First-principles data

| Compound | Symmetry | Case | Method | Remark | Net spin on the atom (in its Voronoi cell) [electrons] |
|---|---|---|---|---|---|
| polar orthorhombic HfO2 | Pca21 | pair made of yttrium incorporated on the hafnium sublattice and a hydrogen interstitial, charge +1, spin 1/2, about C1 symmetry, nucleus: Y with 8 O at 2.14 to 3.06 Å and 1 H at 2.75 Å, part of the defect, 2.39 Å from the atom with the most spin | r²SCAN on HSE06 geometries | the electron may be partly the host's own | -0.002 |
| 3C-SiC | F-43m | vanadium incorporated on the silicon sublattice, 3C polytype, charge -1, spin 1, about Td symmetry, nucleus: V with 4 C at 2.02 Å, part of the defect and with the most spin | PBEsol on HSE06 geometries | not a gapped ground state in this method | 1.167 |